Simulation summary

| compound | method | result |
|---|---|---|
| oxygen on Al(111) | r2SCAN (VASP, four layers) | adsorption energy E_ads of O at 1/4 monolayer -4.61 eV; E_ads(O) from 1/4 to 1/2 ML -4.95 eV; differential Ead of O (θ from 1/2 to 1 ML) -5.33 eV; work function change at 1/4 ML -0.13 eV |
| O-covered Ag(111) under a strain of +1% | HSE06 (our DFT code) | adsorption energy E_ads of O at 1/4 monolayer 0.194 eV; work function change at 1/4 ML 1.39 eV |
| oxygen on a monolayer of Re on Cu on Re(0001) | PET-MAD (a learned potential) | adsorption energy E_ads of O at 1/4 monolayer -5.14 eV; E_ads(O) from 1/4 to 1/2 ML -4.60 eV; differential Ead of O (θ from 1/2 to 1 ML) -4.20 eV; out-of-plane O vibration frequency at 1/4 monolayer 522 1/cm |
| O* on the Au(111)-supported Pt monolayer with -3% applied strain | BEEF-vdW (Quantum ESPRESSO) | adsorption energy E_ads of O at 1/4 monolayer -1.18 eV; E_ads(O) from 1/4 to 1/2 ML -0.471 eV; differential Ead of O (θ from 1/2 to 1 ML) 0.748 eV; work function change at 1/4 ML -0.12 eV; out-of-plane O vibration frequency at 1/4 monolayer 431 1/cm |
| O-covered Pd(111) under a strain of -4% | BEEF-vdW (Quantum ESPRESSO, free layers: 2, k points: 12, layers: 4) | adsorption energy E_ads of O at 1/4 monolayer -0.926 eV; work function change at 1/4 ML 0.61 eV |
| O-covered Sc(0001) under a strain of -4% | the mean of r2SCAN and BEEF-vdW | adsorption energy E_ads of O at 1/4 monolayer -6.26 eV; work function change at 1/4 ML 0.02 eV; out-of-plane O vibration frequency at 1/4 monolayer 343 1/cm; energy of surface–subsurface layer interchange in the presence of chemisorbed O 0.00 eV atom⁻¹ |
| O adsorbed on a Mg/Cd/Mg(0001) sandwich structure strained by +0.8% | PET-MAD (a learned potential) | adsorption energy E_ads of O at 1/4 monolayer -5.42 eV; E_ads(O) from 1/4 to 1/2 ML -5.66 eV; differential Ead of O (θ from 1/2 to 1 ML) -5.93 eV; out-of-plane O vibration frequency at 1/4 monolayer 151 1/cm |
| O-covered Ir(111) under a strain of +1% | BEEF-vdW (Quantum ESPRESSO, free layers: 2, k points: 12, layers: 4) | adsorption energy E_ads of O at 1/4 monolayer -1.60 eV; out-of-plane O vibration frequency at 1/4 monolayer 450 1/cm |
| O adlayer on a monolayer Ru film on the Rh(111) substrate | the mean of r2SCAN and BEEF-vdW | adsorption energy E_ads of O at 1/4 monolayer -2.85 eV; E_ads(O) from 1/4 to 1/2 ML -2.35 eV; differential Ead of O (θ from 1/2 to 1 ML) -1.73 eV; work function change at 1/4 ML 0.20 eV; out-of-plane O vibration frequency at 1/4 monolayer 487 1/cm; energy of surface–subsurface layer interchange in the presence of chemisorbed O 0.11 eV atom⁻¹ |
| O adlayer on a monolayer Ru film on the Ir(111) substrate | BEEF-vdW (Quantum ESPRESSO) | adsorption energy E_ads of O at 1/4 monolayer -2.72 eV; E_ads(O) from 1/4 to 1/2 ML -2.15 eV; differential Ead of O (θ from 1/2 to 1 ML) -1.57 eV; work function change at 1/4 ML 0.25 eV |
| O adlayer on a monolayer Ti film on the Hf(0001) substrate | BEEF-vdW (VASP) | adsorption energy E_ads of O at 1/4 monolayer -6.02 eV; work function change at 1/4 ML 0.03 eV; out-of-plane O vibration frequency at 1/4 monolayer 423 1/cm |
| O-covered Y(0001) | r2SCAN (our DFT code) | adsorption energy E_ads of O at 1/4 monolayer -6.61 eV; E_ads(O) from 1/4 to 1/2 ML -6.61 eV; work function change at 1/4 ML 0.16 eV; out-of-plane O vibration frequency at 1/4 monolayer 196 1/cm |
| oxygen chemisorbed on a one-atom-thick nickel overlayer on copper on the (0001) face of ruthenium at -4.9 percent strain | the mean of r2SCAN and BEEF-vdW | adsorption energy E_ads of O at 1/4 monolayer -2.76 eV; E_ads(O) from 1/4 to 1/2 ML -1.86 eV; differential Ead of O (θ from 1/2 to 1 ML) -0.386 eV; out-of-plane O vibration frequency at 1/4 monolayer 474 1/cm; energy of surface–subsurface layer interchange in the presence of chemisorbed O 0.29 eV atom⁻¹ |
| oxygen on Mo(110) | HSE06 (VASP) | adsorption energy E_ads of O at 1/4 monolayer -4.19 eV; E_ads(O) from 1/4 to 1/2 ML -4.00 eV; differential Ead of O (θ from 1/2 to 1 ML) -3.34 eV; work function change at 1/4 ML 0.14 eV |
| oxygen adsorbed on a single atomic layer of aluminum on vanadium (110) subjected to -2.5% strain | PET-MAD (a learned potential) | adsorption energy E_ads of O at 1/4 monolayer -4.82 eV; E_ads(O) from 1/4 to 1/2 ML -4.81 eV; differential Ead of O (θ from 1/2 to 1 ML) -5.31 eV; out-of-plane O vibration frequency at 1/4 monolayer 425 1/cm |
| O-covered V(110) under a strain of -4.9% | PET-MAD (a learned potential) | adsorption energy E_ads of O at 1/4 monolayer -6.43 eV; E_ads(O) from 1/4 to 1/2 ML -5.29 eV; differential Ead of O (θ from 1/2 to 1 ML) -4.05 eV; out-of-plane O vibration frequency at 1/4 monolayer 553 1/cm |
| O adsorbed on a Re/Pt/Re(0001) sandwich structure strained by -2% | r2SCAN (our DFT code) | adsorption energy E_ads of O at 1/4 monolayer -3.51 eV; E_ads(O) from 1/4 to 1/2 ML -3.51 eV; differential Ead of O (θ from 1/2 to 1 ML) -3.20 eV; out-of-plane O vibration frequency at 1/4 monolayer 541 1/cm |
| O-covered Cr(110) | the mean of r2SCAN and BEEF-vdW | adsorption energy E_ads of O at 1/4 monolayer -4.53 eV; E_ads(O) from 1/4 to 1/2 ML -3.77 eV; differential Ead of O (θ from 1/2 to 1 ML) -2.82 eV; work function change at 1/4 ML 0.059 eV; out-of-plane O vibration frequency at 1/4 monolayer 527 1/cm; energy of surface–subsurface layer interchange in the presence of chemisorbed O 0.00 eV atom⁻¹ |
| O* on the Ag(111)-supported Pt monolayer with +3.4% applied strain | BEEF-vdW (Quantum ESPRESSO, free layers: 2, layers: 4) | adsorption energy E_ads of O at 1/4 monolayer -1.73 eV; E_ads(O) from 1/4 to 1/2 ML -1.22 eV; differential Ead of O (θ from 1/2 to 1 ML) 0.266 eV |
| oxygen on a monolayer of Ti on Rh on Ir(111) at +3.5% strain | HSE06 (VASP) | adsorption energy E_ads of O at 1/4 monolayer -7.17 eV; work function change at 1/4 ML 0.43 eV |
| O* on the Ta(110)-supported W monolayer with +2% applied strain | PET-MAD (a learned potential) | adsorption energy E_ads of O at 1/4 monolayer -5.44 eV; E_ads(O) from 1/4 to 1/2 ML -5.15 eV; differential Ead of O (θ from 1/2 to 1 ML) -4.36 eV; out-of-plane O vibration frequency at 1/4 monolayer 441 1/cm |
| O-covered Pt(111) under a strain of -2% | r2SCAN (our DFT code, four layers) | adsorption energy E_ads of O at 1/4 monolayer -1.01 eV; E_ads(O) from 1/4 to 1/2 ML -0.554 eV; differential Ead of O (θ from 1/2 to 1 ML) 1.07 eV; work function change at 1/4 ML 0.066 eV; out-of-plane O vibration frequency at 1/4 monolayer 489 1/cm |
| O adlayer on a monolayer Re film on the W(110) substrate | r2SCAN (our DFT code) | adsorption energy E_ads of O at 1/4 monolayer -3.59 eV; E_ads(O) from 1/4 to 1/2 ML -3.39 eV |
| oxygen chemisorbed on a one-atom-thick platinum overlayer on rhenium on the (0001) face of ruthenium at +6 percent strain | PET-MAD (a learned potential) | adsorption energy E_ads of O at 1/4 monolayer -1.62 eV; E_ads(O) from 1/4 to 1/2 ML -1.27 eV; differential Ead of O (θ from 1/2 to 1 ML) -0.129 eV; out-of-plane O vibration frequency at 1/4 monolayer 389 1/cm |